Calculated properties

r2SCAN+rVV10//rev-vdW-DF2 run on reaction Ti(N(CH3)2)2Cl2* → Ti(N(CH3)2)Cl2* + N(CH3)2* on Si-terminated C54-TiSi2(111) precovered with 5.1 I per nm², slab cell with a surface area of 1.36 nm² (remark: the same calculation in rev-vdW-DF2 missed its lab check on clean surfaces' barriers; the surface itself rearranges; only an estimate, as no saddle converged) finished: activation barrier from the adsorbed reactant = 0.87 eV